compound, symmetry, system, functional, remark, principal ²⁹Si hyperfine value (smallest in size) [MHz], principal ²⁹Si hyperfine value (middle in size) [MHz], principal ²⁹Si hyperfine value (largest in size) [MHz]
zinc-blende SiC, -, "defect pair of a substitutional N impurity at the C site and the C vacancy, 3C polytype, charge 0, spin 1/2, about Cs symmetry, nucleus: Si with 3 C at 1.87 to 1.92 Å and 1 Si at 2.64 Å, with the most spin, mean of 2 alike", HSE06, the isotropic part lacks core polarization, -192, -195, -282
diamond cubic Si, Fd-3m, "Sn on Si's site next to interstitial Fe, charge +1, spin 3/2, about C2v symmetry, nucleus: Si with 4 Si at 2.35 to 2.36 Å, 4.55 Å from the atom with the most spin, mean of 2 alike", HSE06, the isotropic part lacks core polarization, -2.48, -2.58, -3.60
α-quartz SiO2, P3221, "C on Si's site, charge -1, spin 1/2, about C1 symmetry, nucleus: Si with 4 O at 1.61 to 1.63 Å, 2.63 Å from the atom with the most spin", HSE06, this charge is never the stable one; the isotropic part lacks core polarization, -14.6, -14.8, -20.7
Si2N2O, Cmc2_1, "defect pair of the O vacancy and the Si vacancy, charge 0, spin 1, about C1 symmetry, nucleus: Si with 1 O at 1.62 Å and 3 N at 1.70 to 1.74 Å, 3.4 Å from the atom with the most spin", HSE06, the ground state is unsure; the isotropic part lacks core polarization, 15.0, 17.3, 17.9